LAK ΔSCF on r2SCAN geometries gives a Zn atom (neighbours O at 1.88, 1.89 and 1.94 Å; nearest metal Zn at 2.84 Å; 2.19 Å from the defect) at an O vacancy (charge +2; the missing O was bonded to 2 In and 2 Zn; nearest metals Zn at 2.2 Å, In at 2.4 Å, In at 2.4 Å, Ga at 3.0 Å and Zn at 3.5 Å) in amorphous InGaZnO4 (remark: not checked against measurements; a learned potential made the glass; includes a lasting rearrangement of the glass; without the cell's charged background, about 0.2 eV higher per unit of positive charge) a core-level Zn 2p binding-energy shift (relative to its element's mean in the defect-free film) of 0.82 eV.